Calculated properties

r2SCAN on r2SCAN+rVV10 geometries run on O(2×2)/Ru(0001) surface with hcp-site O at 1/4 ML coverage, C atom (bonded to 2 H, O and C; one of 4 alike) of intact adsorbed Si(OEt)4, at a coverage of 0.99/nm² (remark: the hole is probably overscreened in this small cell) finished: net Bader charge of the core-ionized carbon atom, core-hole charge included = -0.61 e, increase in the adsorbate's Bader electron population with the core hole (an overestimate of the charge transfer) = 0.39
r²SCAN run on low-density amorphous InGaZnO4 (5.53 g/cm³), O atom (neighbours Ga at 1.85 Å (which has 4 O), Zn at 2.06 Å (5 O), In at 2.18 Å (5 O); 1.74 Å from the defect) at an O vacancy (charge +2; the missing O was bonded to 2 In and 2 Zn; nearest metals In at 2.0 Å, Zn at 2.5 Å, In at 2.6 Å, Zn at 3.1 Å and Zn at 3.3 Å) (remark: such values missed their lab check; a learned potential made the glass; includes a lasting rearrangement of the glass) finished: NQCC C_Q for ¹⁷O = -4.16 MHz, electric field gradient asymmetry parameter = 0.55